DFT results

| Compound | Symmetry | Method | Energy of mixing from Rh3P3I5Cl and Ir3P3I5Cl in the P31m structure [meV/atom] |
|---|---|---|---|
| Ir2RhP3I5Cl | Cm, No. 8 | HSE06+D3(BJ) | -1.769 |